{"formula": "β-Ga2O3 (C2/m) containing S_O defects at 6.3×10²⁰ cm⁻³ (1.11% of all O sites)", "case": "periodic neutral doping, site next to 3 Ga atoms (1 tetrahedral), host r2SCAN lattice, without spin-orbit coupling", "xc": "LAK on r2SCAN geometries", "remark": "not checked against measurements", "impurity scattering potential for electrons (rms matrix element times cell volume) at q = 0.56 Å⁻¹ and 0.92 eV from the conduction band edge [eV Å³]": 4}